When HgZnSSe [R3m] (+2% biaxial strain in the (0001) plane, other dimensions held) is calculated with PET-OMAD-S (machine-learned potential), the energy relative to the unstrained cell is 7.334 meV/atom and the mean in-plane stress, positive in tension is 2.389 GPa.
We ran revTPSS on PbCdSeTe [No. 160] (ε_[0001] = +0.8%, uniaxial) and found that its energy relative to the unstrained cell is 0.229 meV/atom and its uniaxial stress, positive in tension is 0.336 GPa.
When Cd<sub>2</sub>HgSeTe<sub>2</sub> [No. 156] (+1.5% isotropic strain within the (0001) plane) is calculated with Stillinger-Weber (force field), the energy relative to the unstrained cell is 3.680 meV/atom and the mean in-plane stress, positive in tension is 1.206 GPa.
When MoRu11 [R32] (-1% uniaxial strain along [1-100]) is calculated with PET-OMAD-S (machine-learned potential), the energy relative to the unstrained cell is 1.956 meV/atom and the uniaxial stress, positive in tension is -4.732 GPa.